According to optB88-vdW//r2SCAN+rVV10, a full inhibitor layer of pinacolborane (bound by HBpin → BC6H12O2* + ½ H2) on bare W(110) (1.48 nm² cell, 2.7 molecules per nm²) (remark: r2SCAN+rVV10 missed its lab check on layers' densities and losses; this form may be reached only by further steps) has a mean ΔEr per molecule of -1.54 eV and a reaction energy of putting back the most weakly held molecule of -1.19 eV.
At the r²SCAN level, monoclinic (P21/c) ZrO2 with Nb on 3.12% of the cation sites and N on 1.56% of the anion sites (stress-free, one quasi-random Zr31NbO63N cell) (remark: not checked against measurements) shows a one third of the trace of the optical dielectric tensor of 4.96.
According to DD-r2SCAN, N-site Ge in wurtzite gallium nitride in P6_3mc (spin-polarized, total moment 1 μB at charge state +4 and 2 μB at charge state +3, not the lowest-energy structure but a metastable one at charge state +4) (remark: it has rearranged away from the named sites; one charge is never the lowest (negative U); the same atoms are lower as another defect; the spin is unsure; one vibration describes it poorly; such barriers missed their lab check, and real ones can be far lower) has a classical h⁺ capture barrier (CCD curve crossing, q_initial = +3) of 0.12 eV.
According to r2SCAN+rVV10, an O atom (in C6H20HfN3O3Sn; bonded to H and Hf; one of 2 alike) of the adsorbed product of the step Hf-O-H* + Sn(NMe2)4 → Hf-O-Sn(NMe2)3* + HNMe2 (earlier: HfCl4 binds at O-H and loses Cl as HCl, then H2O replaces the grafted group's Cl with OH, releasing HCl (three times)) on (101)-oriented α-cristobalite SiO2 with a single-silanol surface concentration of 4.9 × 10¹⁴ cm⁻² (coverage = 0.61/nm2) (remark: the product may have lower forms) has a d_O-H of 0.96 angstrom, a d_O-Hf of 1.94 angstrom and a height along the surface normal, measured from the adsorbate-free slab's topmost heavy atom of 2.7 angstrom.
At the RPBE//rev-vdW-DF2 level, the reaction Sc(cyclo[CCHCHCHCH])* → Sc* + cyclo[CCHCHCHCH]* on Al/Sc-terminated Al3Sc(111) precovered with 13.8 Al per nm² (periodic surface cell of 1.16 square nanometres) (remark: this method puts whole depositions too far uphill; the surface itself rearranges) shows a ΔE_rxn (species adsorbed separately) of 2.34 eV.
At the GGA-PBEsol level, a large island of monatomic height on the (111) surface of aluminum in Fm-3m (non-reconstructed, 0 K Wulff construction using close-packed step edges of type A ((100)-like microfacet) and type B ((111)-like microfacet) plus the open edge running along [11-2]) (remark: the same calculation in r2SCAN+rVV10 missed its lab check; not converged with the slab's thickness or the k-mesh) shows an island shape anisotropy (largest width over smallest width) of 1.06, a relative contribution of A-type edges to the island's boundary length of 36 %, an island perimeter fraction L_B/L_total of B steps of 30 % and a fraction of the island perimeter made up of open steps along [11-2] of 35 %.
At the r2SCAN on r2SCAN+rVV10 geometries level, N substituting for O at the 180° domain wall on (100) in ferroelectric orthorhombic (Pca2_1) Hf0.5Zr0.5O2 (with the tetragonal pattern reversed and the polar layers in register, cations ordered in planes that alternate along c, charge -1, defect at (0.25, 0.25, 0.25) of the non-polar parent's cell, 4-fold O site, one defect per 51 Å² of wall) (remark: not checked against measurements; uncorrected for its images' field, which can attract the wall) shows an energy difference between the two domains (absolute value) of 0.004 eV.
At the LAK on r2SCAN geometries level, an O atom (bonded to 1 In and 2 Zn; 3.38 Å from the defect) at an O vacancy holding one H (charge -1; as H on metal; the missing O was bonded to 2 In and 1 Zn; nearest metals In at 2.1 Å, In at 2.1 Å, Zn at 2.2 Å, Zn at 2.7 Å and Zn at 3.6 Å) in low-density amorphous structure of InGaZnO4 at 4.75 grams per cubic centimetre (remark: such values missed their lab check; a learned potential made the glass; metals trap two of the electrons, and in HSE06 such forms are almost never as stable as charge +1) shows a C_Q (e²qQ/h) of ¹⁷O of 4.94 MHz.
According to r2SCAN+rVV10, an O vacancy near the interface of amorphous SiO2 on amorphous InGaZnO4 (model 2) (1.8 Å into the amorphous SiO2 from interface 1, total charge 0, reaction: Si-Si + HCl → Si-Cl + H-Si) (remark: one path at one site in one model; may include a change elsewhere in the stack; not checked against measurements) has an activation barrier in the forward direction of 0.34 eV, a barrier height for the reverse reaction of 3.58 eV and a reaction energy (negative = exothermic) of -3.24 eV.
According to GGA-PBEsol, rutile TiO2 with 2 Al for Ti and 1 O vacancy in 16 formula units (lowest arrangement found, (110) film at 0% biaxial strain, space group Cm, the ideal rutile cell's axes a ≤ b) (remark: the same calculation in PBEsol on the r2SCAN+rVV10 structure missed its lab check; for one orientation of the dopants) has an electronic dielectric constant along a of 6.16, an optical dielectric constant along the b axis of 6.16 and a high-frequency dielectric constant along c of 7.56.
At the r²SCAN level, an O atom (bonded to 1 In and 3 Zn at 2.00 to 2.16 Å) in amorphous oxide of In and Zn in the atomic ratio 1:3 (pristine structure from quench run 1) (remark: such values missed their lab check; a learned potential made the glass; the sign means little, as η is near 1) shows a C_Q (e²qQ/h) of ¹⁷O of 1.84 MHz and an asymmetry parameter η of the electric field gradient tensor of 0.97.
According to CCSD(T)//ωB97X-D3(BJ), the gas-phase DEA channel CF3CH=CF2 + e⁻ → CF3CHCF⁻ + F (parent molecule: 1,1,3,3,3-pentafluoropropene) (remark: not checked against measurements) has a thermochemical threshold at 0 K of 3.08 eV.